{"formula": "L12 Ni3Ge", "sg": "Pm-3m, no. 221", "xc": "r2SCAN", "max. phonon frequency [1/cm]": 311, "mean phonon frequency [1/cm]": 194, "Debye temperature θD from the average phonon frequency [K]": 372, "largest phonon band gap [1/cm]": 0, "energy of zero-point lattice vibrations [meV atom⁻¹]": 36.0, "specific heat at constant volume at 298 K [J/(g K)]": 0.371}
{"formula": "cristobalite-type BPO4", "sg": "I-4, no. 82", "xc": "r2SCAN", "max. phonon frequency [1/cm]": 1273, "highest zone-center longitudinal optical phonon frequency [1/cm]": 1273, "mean phonon frequency [1/cm]": 650, "Debye temperature θD from the average phonon frequency [K]": 1247, "largest phonon band gap [1/cm]": 115, "energy of zero-point lattice vibrations [meV atom⁻¹]": 120.9}
{"formula": "AgAsO2", "sg": "C2, no. 5", "xc": "r2SCAN", "max. phonon frequency [1/cm]": 814, "highest zone-center longitudinal optical phonon frequency [1/cm]": 810, "mean phonon frequency [1/cm]": 292, "Debye temperature θD from the average phonon frequency [K]": 561, "largest phonon band gap [1/cm]": 44, "energy of zero-point lattice vibrations [meV atom⁻¹]": 54.4}
{"formula": "Ba2CaIrO6", "sg": "Fm-3m", "xc": "r2SCAN", "max. phonon frequency [1/cm]": 775, "mean phonon frequency [1/cm]": 296, "Debye temperature θD from the average phonon frequency [K]": 569, "largest phonon band gap [1/cm]": 158, "energy of zero-point lattice vibrations [meV atom⁻¹]": 55.1, "specific heat at constant volume at 298 K [J/(g K)]": 0.337}
{"formula": "calcium cobalt nitride CaCoN3", "sg": "C2/m, no. 12", "xc": "r2SCAN", "max. phonon frequency [1/cm]": 1968, "mean phonon frequency [1/cm]": 429, "Debye temperature θD from the average phonon frequency [K]": 823, "largest phonon band gap [1/cm]": 1086, "energy of zero-point lattice vibrations [meV atom⁻¹]": 79.7, "specific heat at constant volume at 298 K [J/(g K)]": 0.656}
{"formula": "AgSbF6", "sg": "R-3", "xc": "r2SCAN", "max. phonon frequency [1/cm]": 678, "highest zone-center longitudinal optical phonon frequency [1/cm]": 678, "mean phonon frequency [1/cm]": 268, "Debye temperature θD from the average phonon frequency [K]": 513, "largest phonon band gap [1/cm]": 241, "energy of zero-point lattice vibrations [meV atom⁻¹]": 49.8}
{"formula": "MoCuO4-III", "xc": "r2SCAN", "max. phonon frequency [1/cm]": 926, "highest zone-center longitudinal optical phonon frequency [1/cm]": 926, "mean phonon frequency [1/cm]": 383, "Debye temperature θD from the average phonon frequency [K]": 734, "largest phonon band gap [1/cm]": 8, "energy of zero-point lattice vibrations [meV atom⁻¹]": 71.2}
{"formula": "Fe2Se3S", "sg": "Pm, no. 6", "xc": "r2SCAN", "max. phonon frequency [1/cm]": 395, "highest zone-center longitudinal optical phonon frequency [1/cm]": 395, "mean phonon frequency [1/cm]": 242, "Debye temperature θD from the average phonon frequency [K]": 464, "largest phonon band gap [1/cm]": 0, "energy of zero-point lattice vibrations [meV atom⁻¹]": 45.0}
{"formula": "thallium terbium telluride TlTbTe2", "sg": "R-3m, no. 166", "xc": "r2SCAN+rVV10", "max. phonon frequency [1/cm]": 161, "highest zone-center longitudinal optical phonon frequency [1/cm]": 161, "mean phonon frequency [1/cm]": 82, "Debye temperature θD from the average phonon frequency [K]": 157, "largest phonon band gap [1/cm]": 0, "energy of zero-point lattice vibrations [meV atom⁻¹]": 15.2}
{"formula": "yttrium nickel oxide Y2Ni2O7", "sg": "Fd-3m, no. 227", "xc": "r2SCAN+U", "max. phonon frequency [1/cm]": 663, "highest zone-center longitudinal optical phonon frequency [1/cm]": 637, "mean phonon frequency [1/cm]": 390, "Debye temperature θD from the average phonon frequency [K]": 749, "largest phonon band gap [1/cm]": 25, "energy of zero-point lattice vibrations [meV atom⁻¹]": 72.6}
{"formula": "CuSr2O2I2", "sg": "I4/mmm, no. 139", "xc": "r2SCAN+rVV10", "max. phonon frequency [1/cm]": 497, "highest zone-center longitudinal optical phonon frequency [1/cm]": 486, "mean phonon frequency [1/cm]": 187, "Debye temperature θD from the average phonon frequency [K]": 358, "largest phonon band gap [1/cm]": 0, "energy of zero-point lattice vibrations [meV atom⁻¹]": 34.7}
{"formula": "rubidium lead chloride Rb2PbCl6", "sg": "Fm-3m, no. 225", "xc": "r2SCAN+rVV10", "max. phonon frequency [1/cm]": 298, "highest zone-center longitudinal optical phonon frequency [1/cm]": 292, "mean phonon frequency [1/cm]": 124, "Debye temperature θD from the average phonon frequency [K]": 238, "largest phonon band gap [1/cm]": 74, "energy of zero-point lattice vibrations [meV atom⁻¹]": 23.1}